Crystal; Symmetry; Case; Functional; Result
Co2ReCrO6; R3; -; PBE+U; "unit-cell parameter a 5.149 Å; lattice parameter c 13.92 Å"
SnCd₂SeTe₂; P3m1; -; rev-vdW-DF2; atomic volume 28 Å³ per atom
cuprostibite (Cu₂Sb); -; -0.75% isotropic strain within the (001) plane; DFT (PBE); "DOS near E_F (about ±0.2 eV) 0.318 states/eV per atom; strain energy 0.778 meV/atom; mean biaxial stress (tension positive) -1.058 GPa"
Ga₂PBr; R3m; -; DFT-LDA; "hole effective mass (harmonic mean over directions) 0.502 m0; G_Hill 14.19 GPa; E_VRH 36.83 GPa; C11 83.34 GPa; C12 27.57 GPa"